Simulation summary

crystal; space group; case; method; remark; surface formation energy [J/m^2]; expt.
Sr3PbO4; Fmm2; (101) surface; r2SCAN; -; 0.60; -
Sc2Pt2SnTe(101) surface; #122; -; r2SCAN; -; 1.19; -
TiCr2SiB4(103) surface; #47; -; r2SCAN; -; 2.29; -
Cd2Ge2AsP3(40-1) surface; #5; -; r2SCAN; -; 0.73; -
Dy2Ni2PbSb(101) surface; #115; NSP calculation; r2SCAN; -; 1.38; -
Mn5FeAs4(31-1) surface; #12; -; r2SCAN; -; 0.83; -
SiB8O8F12(1-12) surface; #1; -; r2SCAN; -; 0.08; -
LiAgGa2Se4; I-4; (100) surface; r2SCAN; -; 0.53; -
Zn3MoN4; Pmn21; (120) surface; r2SCAN; -; 1.06; -
ordered Hf0.5Zr0.5Al3(112) surface; #123; -; PBEsol; -; 1.68; -
Pb4Sn2TaAsO13(101) surface; #5; -; r2SCAN; perhaps lowered by a distortion; 0.93; -
HfTa8MoGa2; Cccm; (031) surface; r2SCAN; -; 2.37; -
ordered ZnSe0.75S0.25(210) surface; #215; -; r2SCAN; -; 0.77; -
SbTeI(201) surface; #62; -; r²SCAN+D4; -; 0.18; -
Rb2HfO3(001) surface; #4; -; r2SCAN; -; 0.24; -
PtTiO4(100) surface; #109; -; r2SCAN; -; 1.22; -
Lu7BiMo4O24; P1; (01-3) surface; r²SCAN+U; -; 0.84; -
CdTiSnSe4Br2(0001) surface; #156; alternative termination; r²SCAN+rVV10; -; 0.14; -
TiFe3Si2; P-3m1; (0001) surface, no spin; r2SCAN; -; 2.87; -
Fe7Ga5Al19(10-11) surface; #146; NSP calculation; r2SCAN; -; 1.50; -
Co4Ge3Sb6Se3; R-3; (11-20) surface, no spin; r2SCAN; may be polar; 0.99; -
Mn3Co8Si5(221) surface; #221; -; r2SCAN; -; 2.58; -
Y3NiRh2(001) surface; #62; NSP calculation; r2SCAN; -; 1.28; -
SC16 GaAs(111) surface; #205; -; r²SCAN+rVV10; -; 0.83; GaAs (F-43m): surface energy = 0.76 J/m² (single crystal, (110) face, double cantilever beam)